Calculated properties

Crystal, Symmetry, Method, Average distance from the Sn site to its 4 nearest neighbors [Å]
SnZnSe2, Cm, HSE06, 2.939
SnP, C2/m, r2SCAN+rVV10, 2.626